| Crystal | Space group | Method | Result |
|---|---|---|---|
| CuYCaSe3 | P2_1/m | r²SCAN | C11 74.3 GPa; C12 28.9 GPa; C13 50.2 GPa; C22 123 GPa; C23 31.1 GPa; C33 67.6 GPa |
| BiSnAu6 | Pmm2 | r²SCAN | Au-5d N(EF) per eV per Au atom 0.082; Sn-5s N(EF) per eV per Sn atom 0.10; Sn-5p N(EF) per eV per Sn atom 0.38; Bi-6s N(EF) per eV per Bi atom 0.025; Bi-6p N(EF) per eV per Bi atom 0.55 |